Calculated properties

Q: What does HSE06 give for substitutional Ga on the Mo site in freestanding 2H-MoSe$_2$ monolayer (remark: a lower bound, as the guest's own compounds aren't counted; not checked against measurements)?
A: The ΔH$_f$(q = 0), Mo-rich, Ga referenced to its elemental solid is 4.14 eV and the ΔH$_f$(q = 0), Se-rich, Ga referenced to its elemental solid is 1.83 eV.